Computed values

Compound; Symmetry; Case; Theory; Remark; Result
HgZn3S3Te; R3m; -1.6% uniaxial strain along [1-100]; r²SCAN; doubtful: the cells may differ in a second way, such as a distortion that only some of them made, so their differences needn't come from the stated change; "elastic strain energy 0.141 meV/atom; longitudinal stress in uniaxial tension (+) or compression (−) -0.540 GPa"
Fe3CoPd2; P4/mmm; -; GGA-PBEsol; -; "ρ 9.747 g/cm³; average nearest-neighbor distance ⟨dNN⟩ 2.533 Å; lattice constant a 2.685 Å; unit-cell edge length c 10.38 Å; ⟨dNN⟩ (Pd site, 12-fold coordination) 2.659 Å"